## HfZr3C2N2 [Cm]
rSCAN results
average DOS within approximately ±0.2 eV of the Fermi level: 0.230 states/eV per atom